formula & case & method & remark & areal density of contacts from the film's Zr to the electrode's Mo [per nm²] & shortest length of contacts from the film's Zr to the electrode's Mo [Å] & mean length of contacts from the film's Zr to the electrode's Mo [Å] \\
\hline
a shorted capacitor of tetragonal (P42/nmc) Hf0.5Zr0.5O2 (100) between Mo(110) electrodes & 8 cation planes thick, ordered alloy, clamped to the polar phase's lattice, pseudocubic indices, fourfold axis in the plane along the polar phase's long axis, bcc Mo strained to fit the film, abrupt single-domain model, at the narrower of its two interfaces & r2SCAN+rVV10 & not checked against measurements & 15.1 & 2.94 & 3.37 \\